DFT results

Ba₂ScTaO₆ (P4/mmm, no. 123) was studied in LDA, where its frequency of the lowest Γ-point optical mode (negative values denote imaginary frequencies) equals 39.04 cm-1.
ordered NaTa₀.₅Nb₀.₅O₃ (R3, no. 146) (-1% biaxial strain parallel to (0001)) was studied in HSE06@PBE, where its calculated minimum direct band gap equals 6.300 eV.
Within PBEsol, GeC (R3m, no. 160) is found to have a calculated band gap of 1.90 eV.
ordered Ta₀.₅Nb₀.₅P (Pmm2, no. 25) was studied in LDA, where its volume per atom equals 15.4 A^3/atom.
Within MACE-MPA-0+D3(BJ) (machine-learned potential), YPtBi (F-43m) (+0.8% uniaxial strain along [001]) is found to have an E_strained − E_unstrained of 0.508 meV per atom and a uniaxial stress (+ tensile, − compressive) of 0.819 GPa.
TiO₂ (P3₂21, no. 154) (+0.8% biaxial strain parallel to (0001)) was studied in PW91, where its frequency of the lowest Γ-point optical mode (negative values denote imaginary frequencies) equals 11.90 cm-1.
Within LDA, Mn2GaAlGe2 (P4mm) is found to have a D(E_F) of 0.838 states/eV per atom, a spin polarization near E_F of -74.38 % and a max. atomic spin moment m_s of 1.617 Bohr magnetons.
Within vdW-DF-cx, Hf₂NbTi₅Si₈ (Pmm2, no. 25) (+2.4% biaxial strain parallel to (010)) is found to have an electronic DOS in a window of about ±0.4 eV centered on the Fermi energy of 0.576 states/eV per atom.